Simulation summary

Ga5AlAs6 (space group P63cm) by DFT (r2SCAN) => bulk modulus 73 GPa
Cd3(BO3)2 (space group R-3c) by G0W0@r2SCAN (with r2SCAN's spin-orbit coupling added) => computed least direct gap by G0W0 with spin-orbit coupling 3.95 eV, computed excess of the least direct gap over the band gap by G0W0 with spin-orbit coupling 0.13 eV
rhombohedral Co5 Pd3 (space group R-3m, no. 166) by DFT (r2SCAN) (remark: the magnetic order is undecided) => largest atomic moment 2.10 μB, magnetisation 1.20 T, size of the spin polarisation at Fermi level 59 %, lead of parallel spins over the best other order 4 meV per magnetic atom
tetragonal Cu2 O6 Sr2 Y1 (space group I4/mmm, no. 139) by DFT (r2SCAN) => energy of formation -2.29 eV/atom
rhombohedral Cd1 K4 P2 Rb2 Te1 (space group R-3m, no. 166) by DFT (r2SCAN) => density 2.57 g/cm³, energy above competing phases 12 meV/atom, cohesive energy 2.19 eV/atom
orthorhombic C2 Ga1 Nb4 (space group Cmcm, no. 63) by DFT (r2SCAN) => bulk modulus 224 GPa
monoclinic Ge1 Sr6 (space group C2/m, no. 12) by DFT (r2SCAN) (remark: the magnetic order is undecided) => net moment 0.03 μB/atom
tetragonal Co1 Mn1 Si2 Y1 (space group P4/nmm, no. 129) by DFT (r2SCAN) => energy of formation -0.70 eV/atom